Formula & Symmetry & Case & Method & Result \\
\hline
ZrAuRbS3 & No. 11 & - & r²SCAN+rVV10 & electric field gradient Vzz at Rb 4.47 ×10²¹ V/m²; electric field gradient Vzz at Au 23.6 ×10²¹ V/m²; quadrupole asymmetry parameter for gold 0.10 \\
kyanite (Al2SiO5) & No. 2 & N_O, site multiplicity 2, Wyckoff letter i, coordinates 0.26, 0.5, 0.72 & r²SCAN with HSE06 band edges & trap level Et − Ev (3+/2+) 0.15 eV \\